{"compound": "bare Cu(111)", "system": "ordered monolayer of the alkyne C20H38 (R-C≡CH → RCC* + ½ H2, R = octadecyl), 3.64 molecules per nm², 1 per cell", "method": "optB88-vdW on rev-vdW-DF2 geometries", "remark": "this kind of calculation missed its lab check; such changes were mostly too negative; noisy by about 0.05 eV", "work function shift ΔΦ on coating [eV]": -1.69}